DFT results

DFT (r2SCAN) run on monoclinic MoWNb in C2/m, #12 finished: calculated bandgap = 0.00 eV
hybrid DFT (HSE06) run on cubic OsPbO3 in Fd-3m, #227 finished: calculated bandgap = 0.00 eV
hybrid DFT (HSE06) run on monoclinic Mg5Li2H12 in C2/m, #12 finished: calculated bandgap = 2.87 eV
hybrid DFT (HSE06) run on Na3PrTb2Te6 in C2/m (remark: 4f levels left out) finished: calculated bandgap = 1.73 eV
hybrid DFT (HSE06) run on monoclinic Pm2PrRb3S6 in C2/m, #12 (remark: 4f levels left out) finished: calculated bandgap = 3.13 eV
DFT (r2SCAN) run on Zr5Bi in P-62m finished: calculated bandgap = 0.00 eV
hybrid DFT (HSE06) run on triclinic OsHg2F8 in P-1, #2 finished: calculated bandgap = 1.43 eV
hybrid DFT (HSE06) run on tetragonal VAlSbO6 in P42nm, #102 finished: calculated bandgap = 3.11 eV